First-principles data

[GGA-PBEsol] CV2, slab model of the (10-10) surface, approx. thickness 10 Å, Nb instead of the outermost V: work function = 3.45 eV
[GGA-PBE] K2RbBi (Fm-3m): formation energy = -0.36 eV per atom
[GGA-PBEsol] Ru (ruthenium), slab model of the (001) surface, approx. thickness 9 Å, Ni instead of the outermost Ru: work function = 4.80 eV
[r2SCAN+rVV10] Fe3NiB4 (Pmn21): density of states within about 0.4 eV of the Fermi level = 0.597 states/eV per atom, spin polarisation near the Fermi level = -30.65 %, largest spin moment on one atom = 1.688 μB
[GGA-PBEsol] monoclinic hafnia (P2_1/c), (001) surface plane, 7.8 Å thick layer: ionization potential = 7.22 eV
[LDA] orthorhombic MoW2NbSe8 (Pmm2), neutral Se on the W site (Se_W) (site 1 of 2), simulation box of 24 atoms: density of states within about 0.4 eV of the Fermi level = 0.247 states/eV per atom
[EAM (force field)] orthorhombic MoWTa (Fmm2), (010) surface plane, 9.2 Å thick layer: surface energy = 2.25 J/m²
[GGA-PBEsol] trigonal Zn6Eu3As5P (P31m): formation energy = -0.70 eV per atom
[LDA] hexagonal Ga3ScC3 (P-6m2), (11-20) surface plane, 5.1 Å thick layer: density of states within about 0.2 eV of the Fermi level = 0.230 states/eV per atom
[SevenNet-0 (machine-learned potential)] cubic GaAgKCsF6 (F-43m): volume = 17.2 Å³ per atom
[BLYP] SnGe (R-3m), (11-20) surface, 8.5 Å film, hydrogen-capped: ionization potential = 4.26 eV
[r²SCAN] tetragonal Mo5Ge3 (I4/mcm): density of states within about 0.4 eV of the Fermi level = 0.608 states/eV per atom
[LDA] SnPtS4 (C2/m): volume = 19.7 Å³ per atom
[HSE06@PBE] monoclinic Mo3Se5Te (Cm), free-standing 2D crystal, 1-layer: theoretical smallest direct gap = 1.869 eV
[GGA-PBE] trigonal Ni3Pd3GeSi2 (P3), Bi on the Si site (Bi_Si) (next to 3 Ni and 6 Pd), substituted fraction x = 1/6: density of states within about 0.4 eV of the Fermi level = 0.269 states/eV per atom
[GGA-PBEsol] Fe2B (I4/mcm), C substituting for B, 25% C: lattice constant a = 4.948 Å, lattice constant c = 4.195 Å, mean distance from the doped site to its 10 nearest neighbours = 2.103 Å, change in volume per atom = -0.515 %
[PET-OMAD-S (machine-learned potential)] trigonal ordered PtS0.6Se1.4 (P3m1), Bi on the Se site (Bi_Se) (site 6 of 7), substituted fraction x = 1/21 (remark: doubtful: it includes the strain energy of another functional's geometry): substitution energy = 0.45 eV
[LDA] rhombohedral MgGeBr6 (R3) (remark: doubtful): hole mass (harmonic mean over directions) = 1.401 m_e
[GGA-PBE] tetragonal ordered Ga0.8Al0.2As (I-4), (100) surface plane, 4.5 Å thick layer (remark: doubtful: it includes the strain energy of another functional's geometry): surface energy = 0.99 J/m²
[GGA-PBE] dhcp Co (P63/mmc): net magnetic moment = 1.61 μB per atom [observed: Co (close-packed): saturation moment per atom = 1.7 μB]
[PBEsol+D3(BJ)] rutile germania, (100) surface plane, 11.1 Å thick layer: electron affinity = 6.18 eV
[PBE0@PBE] alpha-cristobalite silica (P4_12_12): theoretical band gap = 8.29 eV [observed: SiO2 (amorphous, fused silica): band gap = 9.0 eV (298 K)]
[GGA-PBEsol] orthorhombic AlInPAs (Pmm2): theoretical widest gap near the Fermi level = 1.035 eV, theoretical gap between filled and empty levels = 1.035 eV
[AM05] α-Ga2O3 (R-3c): formation energy = -1.84 eV per atom [observed: Ga2O3 (C2/m): formation enthalpy = -1089 kJ/mol (298.15 K)]